Simulation summary

With rev-vdW-DF2, we obtain for the reaction Ir(MeCp)(cod)* → Ir(MeCp)* + cod* on Ir(211) precovered with 1.1 (MeCp) per nm² (1.82 nm² cell, cod: 1,5-cyclooctadiene) (remark: DFT didn't follow the whole path) a stretched Ir-C bond length in the TS geometry (bond breaking) of 2.79 Å, a ν_imag of the transition state (magnitude, slab frozen) of 73 cm-1, a Bader charge on the adsorbate in the transition state (net) of -0.50 e and a ZPE correction to E_a,fwd of -0.13 eV.